Ru2CoCu in P-6m2, no. 187, (11-20) surface, film thickness 6.5 Å by DFT-PBEsol -> work function 4.6 eV
CuSbTe in Pnma, no. 62, (001) surface, film thickness 9.0 Å by HSEsol (remark: doubtful) -> work function 5.0 eV
Pd8AuSn2 in C2/m, no. 12, (001) surface, film thickness 12.1 Å by DFT-HSE06 -> work function 4.6 eV
Mg6InGa5 in C2/m, no. 12, (010) surface, film thickness 6.4 Å by DFT-HSE06 -> work function 3.8 eV
YNbSn in P4/nmm, no. 129, (100) surface, film thickness 4.2 Å by DFT-PBEsol -> work function 3.5 eV
Zr6Ru5Pd in Immm, no. 71, (001) surface, film thickness 20.7 Å by r²SCAN+rVV10 -> work function 4.2 eV
AuAgSn2 in P2_1/m, no. 11, (001) surface, film thickness 21.1 Å by DFT-r2SCAN -> work function 4.2 eV
ScZrP2 in R-3m, (11-20) surface, 3.7 Å film by DFT-PBEsol -> work function 3.8 eV